Computed values

Calculations on Ag$_2$Co$_6$CuIrAl$_6$ (I4mm) with DFT (PBEsol) (remark: doubtful: the cell and its end members may not have kept one structure) yield an energy of mixing from AgCo3CuAl3 and AgCo3IrAl3 in the P4mm structure of -8.789 meV/atom.